Computed values

We ran hybrid DFT (HSE06) on an As-for-Se substitution (As(Se)) in Al2MgSe4 (space group I-4) (1 in 20) and found that its calculated gap between the highest occupied and lowest unoccupied levels is 1.874 eV, its total spin magnetic moment of the cell is 1 μB and its largest atomic spin magnetic moment is 0.427 μB.